Simulation summary

At the PBEsol (partly with r2SCAN force constants) + T-matrix and Boltzmann transport level, interstitial Fe in beta-Si3N4 (P63/m) (neutral, 2 unpaired electrons, 1e20 defects/cm³, 300 K, relaxation-time approximation) (remark: the same calculation in r2SCAN missed its lab check; leaves out scattering by the defect's spin or reorientation; may not be converged in the phonon mesh; this method makes the pure crystal's conductivity far too high; rough, as an atom is too loosely held to be harmonic) shows a phonon frequency (below which 50% of the heat is carried) of 4.5 THz and a phonon mean free path (below which 50% of the heat is carried) of 180 nm.
According to PBEsol (partly with r2SCAN force constants) + T-matrix and Boltzmann transport, Gd on Ga's site in beta-Ga2O3 (C2/m) (octahedral Ga site, neutral, 1e20 defects/cm³, 300 K, relaxation-time approximation) (remark: the same calculation in r2SCAN missed its lab check) has a phonon frequency (below which 50% of the heat is carried) of 2.2 THz and a phonon mean free path (below which 50% of the heat is carried) of 35 nm.
At the HSE06 (partly with r2SCAN force constants) + T-matrix and Boltzmann transport level, Li replacing C in 4H-silicon carbide (P6₃mc) (4H polytype, quasi-cubic (k) C site, charge +1, Li relaxed off the site, like an interstitial beside a vacancy, no free-carrier scattering, 1e20 defects/cm³, 300 K, relaxation-time approximation) (remark: the same calculation in r2SCAN missed its lab check on dopants that give free carriers; the defect's scattering is probably a little low; from a small supercell, whose images affect the defect strongly) shows a phonon frequency (below which 50% of the heat is carried) of 2.4 THz and a phonon mean free path (below which 50% of the heat is carried) of 2200 nm.